rhombohedral H₄La₂Te [R3̄m, rhombohedral]
functional: DFT (PBEsol)
unit-cell parameter a: 4.068 angstrom
unit-cell edge length c: 23.45 angstrom
density: 6.070 g/cm³
mean nearest-neighbour distance: 2.492 angstrom

rhombohedral ordered Ga₀.₅Al₁.₅PBi [R3m, rhombohedral], +0.75% biaxial strain in the (0001) plane
functional: r2SCAN meta-GGA
unit-cell parameter a: 4.209 angstrom
unit-cell edge length c: 41.02 angstrom
density: 4.990 g/cm³
mean nearest-neighbour distance: 2.496 angstrom
minimum distance from Ga to its nearest neighbors: 2.516 angstrom
longest Ga bond length in the first coordination shell: 2.735 angstrom

kesterite CdCu₂GeSe₄ [I4̄, tetragonal]
functional: r2SCAN meta-GGA
unit-cell parameter a: 5.692 angstrom
unit-cell edge length c: 11.44 angstrom
density: 5.625 g/cm³
mean nearest-neighbour distance: 2.437 angstrom
mean separation ⟨d⟩ between selenium and its 4 closest neighbors: 2.473 angstrom
measured: CdCu2GeSe4 (stannite, I-42m): density 5.707 g/cm³ (300 K, X-ray)

tetragonal O₅PTa [P4/nmm, tetragonal], at 10 GPa
functional: r2SCAN meta-GGA
unit-cell parameter a: 6.353 angstrom
unit-cell edge length c: 3.897 angstrom
density: 6.164 g/cm³
mean nearest-neighbour distance: 1.603 angstrom
minimum distance from O to its nearest neighbors: 1.516 angstrom
longest O bond length in the first coordination shell: 1.819 angstrom

hexagonal GaS, +2.25% uniaxial strain along [0001]
functional: r2SCAN+D3(BJ)
unit-cell parameter a: 3.573 angstrom
unit-cell edge length c: 15.84 angstrom
density: 3.862 g/cm³
mean nearest-neighbour distance: 2.327 angstrom
minimum distance from Ga to its nearest neighbors: 2.327 angstrom
longest Ga bond length in the first coordination shell: 2.439 angstrom
measured: unstrained GaS (GaS type, P63/mmc): a = 3.586 Å; unstrained GaS (P63/mmc): density 3.86 g/cm³ (298 K)

triclinic CsF₆GaSn [P1, triclinic], -3.6% uniaxial strain along [001]
functional: DFT (PBEsol)
unit-cell parameter a: 5.669 angstrom
b: 5.743 angstrom
unit-cell edge length c: 5.603 angstrom
density: 4.482 g/cm³
longest F bond length in the first coordination shell: 2.209 angstrom
average lateral strain: 0.726 %

L12 TiPt3 [Pm-3m], at 12 GPa
functional: r2SCAN meta-GGA
unit-cell parameter a: 3.866 angstrom
density: 18.19 g/cm³
mean nearest-neighbour distance: 2.734 angstrom
minimum distance from Pt to its nearest neighbors: 2.734 angstrom
longest Pt bond length in the first coordination shell: 2.734 angstrom
volumetric change: -4.109 %
measured: TiPt3 (L1_2, Pm-3m) at ambient pressure: a = 3.898 Å (298 K)

tetragonal Nb₃W₅ [I4̄m2, tetragonal]
functional: r2SCAN meta-GGA
unit-cell parameter a: 4.540 angstrom
unit-cell edge length c: 12.83 angstrom
density: 15.04 g/cm³
mean nearest-neighbour distance: 2.774 angstrom

tetragonal CaLa₂Zn₃ [P4/mmm, tetragonal]
functional: r2SCAN meta-GGA
unit-cell parameter a: 3.736 angstrom
unit-cell edge length c: 11.14 angstrom
density: 5.491 g/cm³
mean nearest-neighbour distance: 3.224 angstrom

hexagonal NaS [P6̄m2, hexagonal]
functional: r2SCAN meta-GGA
unit-cell parameter a: 4.420 angstrom
unit-cell edge length c: 5.295 angstrom
density: 2.041 g/cm³
mean nearest-neighbour distance: 2.517 angstrom
measured: NaS (α, Na2O2 type, P-62m): density 2.01 g/cm³

orthorhombic ordered Mg₀.₅Zn₀.₅S₀.₅Se₀.₅ [Pmm2, orthorhombic]
functional: r2SCAN meta-GGA
unit-cell parameter a: 3.983 angstrom
b: 4.017 angstrom
unit-cell edge length c: 5.684 angstrom
density: 3.665 g/cm³
mean nearest-neighbour distance: 2.413 angstrom

tetragonal AuCuPtTi [I4̄m2, tetragonal]
functional: r2SCAN meta-GGA
unit-cell parameter a: 3.929 angstrom
unit-cell edge length c: 7.663 angstrom
density: 14.14 g/cm³
mean nearest-neighbour distance: 2.744 angstrom